First-principles data

Fe$_4$GaIr$_2$Sn (space group P$\bar{4}$m2, no. 115), cell parameters taken from Fe$_4$Ir$_2$GaGe
functional: HSEsol
net magnetic moment: 1.52 μB per atom

MnPt$_7$ (space group I4/mmm, no. 139), +1% [110] uniaxial strain
functional: N12
net magnetic moment: 0.59 μB per atom